Crystal & Space group & Theory & Result \\
\hline
Pt3Bi2Se2 & I213 & GGA-PBEsol & magnetic moment 0.00 μB per atom \\
Dy4CoCu3 & Pmm2 & r²SCAN & shear modulus 23 GPa; Young's modulus 63 GPa \\
Hf2AsTe2 & R-3m & r²SCAN & bulk modulus 31 GPa \\
Mg2ZnTe3 & Cc & r²SCAN & lattice thermal conductivity along a at 300 K by the Boltzmann equation in r2SCAN 11.07 W/(m K); lattice thermal conductivity along b at 300 K by the Boltzmann equation in r2SCAN 10.14 W/(m K); lattice thermal conductivity along c at 300 K by the Boltzmann equation in r2SCAN 11.11 W/(m K); free path beyond which half of the heat is carried at 300 K by the Boltzmann equation in r2SCAN 256.7 nm; mean lattice thermal conductivity with one isotope of each element at 300 K by the Boltzmann equation in r2SCAN 11.01 W/(m K); share of the heat-carrying phonons' scattering that is by four-phonon collisions at 300 K by the Boltzmann equation in r2SCAN 16.9 % \\